DFT results

| Crystal | Space group | Functional | Result |
|---|---|---|---|
| Al3AuLa2Zn4 | P-4m2 | r²SCAN | minimum Zn–Al interatomic distance 2.51 Å; minimum Au–Zn interatomic distance 2.61 Å; minimum La–Al interatomic distance 3.31 Å |
| AgIMnO6 | P312 | r²SCAN | minimum I–O interatomic distance 1.90 Å; minimum Mn–O interatomic distance 1.91 Å; minimum Ag–O interatomic distance 2.43 Å |
| CsH5HgRb2 | I4/mcm | r²SCAN | minimum Hg–H interatomic distance 1.80 Å; minimum Rb–H interatomic distance 2.98 Å; minimum Cs–H interatomic distance 3.06 Å |
| Ga6Ge2Pd | P-62m | r²SCAN | minimum Ga–Ge interatomic distance 2.59 Å; minimum Pd–Ga interatomic distance 2.62 Å |
| Cl6CrRbSb | C2 | r2SCAN+U+rVV10 | minimum Cr–Cl interatomic distance 2.39 Å; minimum Sb–Cl interatomic distance 2.53 Å; minimum Rb–Cl interatomic distance 3.21 Å |
| K2MgO6Pd2 | C2/m | r²SCAN | minimum Pd–O interatomic distance 2.02 Å; minimum Mg–O interatomic distance 2.08 Å; minimum K–O interatomic distance 2.67 Å |
| CPdV2 | R-3m | r²SCAN | minimum V–C interatomic distance 1.99 Å; minimum V–Pd interatomic distance 2.74 Å |
| O5SSn | C2/c | r²SCAN | minimum S–O interatomic distance 1.47 Å; minimum Sn–O interatomic distance 1.92 Å |
| PdPt5Cu4 | P4/mmm | r²SCAN | minimum Pt–Cu interatomic distance 2.64 Å; shortest Pd–Pd bond length 2.74 Å |
| Sr3InO | C2/m | r2SCAN+rVV10 | minimum Sr–O interatomic distance 2.42 Å; shortest In–In bond length 3.09 Å; minimum Sr–In interatomic distance 3.47 Å |
| Zr3Pd2Zn | P4/mmm | r²SCAN | minimum Zr–Zn interatomic distance 2.88 Å; minimum Zr–Pd interatomic distance 2.89 Å |
| Br6Fr2Th | Fm-3m | r2SCAN+rVV10 | minimum Th–Br interatomic distance 2.83 Å; minimum Fr–Br interatomic distance 3.96 Å |
| AuBaGa2Si | Imm2 | r²SCAN | minimum Ga–Si interatomic distance 2.58 Å; minimum Au–Si interatomic distance 2.60 Å; minimum Ba–Ga interatomic distance 3.43 Å |
| AuCuF6Rb2 | I4/mmm | r²SCAN | minimum Cu–F interatomic distance 1.86 Å; minimum Au–F interatomic distance 2.11 Å; minimum Rb–F interatomic distance 3.00 Å |
| Sn2(PO4)2(SO4) | Cc | r²SCAN | minimum S–O interatomic distance 1.46 Å; minimum P–O interatomic distance 1.51 Å; minimum Sn–O interatomic distance 1.97 Å |
| Rb4PtO4 | I4/m | r²SCAN | minimum Pt–O interatomic distance 1.95 Å; minimum Rb–O interatomic distance 2.71 Å |
| C10H10Br4Cl2CuN2 | C2/c | r2SCAN+rVV10 | minimum N–H interatomic distance 1.03 Å; minimum H–C interatomic distance 1.08 Å; shortest C–C bond length 1.38 Å; minimum C–Cl interatomic distance 1.72 Å; minimum Cu–Br interatomic distance 2.37 Å |
| Ce2CrIrO2P2 | P-4m2 | r²SCAN | minimum Ce–O interatomic distance 2.33 Å; minimum Cr–P interatomic distance 2.37 Å; minimum Ir–P interatomic distance 2.37 Å |
| CaMnN2 | Pnma | r²SCAN | minimum Mn–N interatomic distance 1.68 Å; minimum Ca–N interatomic distance 2.47 Å |
| Sr2CuPtO6 | I4/m | r²SCAN | minimum Cu–O interatomic distance 1.96 Å; minimum Pt–O interatomic distance 1.97 Å; minimum Sr–O interatomic distance 2.55 Å |
| La2Pt4GeP3 | P-4m2 | r²SCAN | minimum Pt–P interatomic distance 2.40 Å; minimum Pt–Ge interatomic distance 2.48 Å; minimum La–Pt interatomic distance 3.25 Å |
| Er3Os | Pnma | r²SCAN | minimum Er–Os interatomic distance 2.70 Å |
| SrLaAl4 | F-43m | r²SCAN | shortest Al–Al bond length 2.88 Å; minimum La–Al interatomic distance 3.39 Å; minimum Sr–Al interatomic distance 3.39 Å |
| Tl2HgAuCl6 | C2/m | r2SCAN+rVV10 | minimum Hg–Cl interatomic distance 2.34 Å; minimum Au–Cl interatomic distance 2.43 Å; minimum Tl–Cl interatomic distance 3.18 Å |
| Ca2Al(OH)6I·2H2O | P1 | r2SCAN+rVV10 | minimum O–H interatomic distance 0.96 Å; minimum Al–O interatomic distance 1.90 Å; minimum Ca–O interatomic distance 2.35 Å; minimum H–I interatomic distance 2.53 Å |
| C12H9ClN2O2Ru | P-1 | r2SCAN+rVV10 | minimum H–C interatomic distance 1.08 Å; minimum C–O interatomic distance 1.15 Å; minimum N–C interatomic distance 1.34 Å; minimum H–Ru interatomic distance 1.59 Å; minimum Ru–Cl interatomic distance 2.54 Å |
| Rh2Te3 | R-3c | r²SCAN | minimum Rh–Te interatomic distance 2.63 Å |
| Cu15InZn4 | P4/mmm | r²SCAN | shortest Cu–Cu bond length 2.55 Å; minimum Cu–Zn interatomic distance 2.55 Å; minimum Cu–In interatomic distance 2.60 Å |
| RuScSn | I4/mmm | r²SCAN | minimum Ru–Sn interatomic distance 2.74 Å; minimum Sc–Ru interatomic distance 2.74 Å |
| BeBr6Na4 | Cc | r2SCAN+rVV10 | minimum Be–Br interatomic distance 2.18 Å; minimum Na–Br interatomic distance 2.77 Å |
| Ag5Mg6Rh | Immm | r²SCAN | minimum Mg–Rh interatomic distance 2.72 Å; minimum Mg–Ag interatomic distance 2.79 Å |
| AuOSc4Sn | Cmcm | r²SCAN | minimum Sc–O interatomic distance 2.15 Å; minimum Sc–Au interatomic distance 2.74 Å; minimum Sc–Sn interatomic distance 2.91 Å |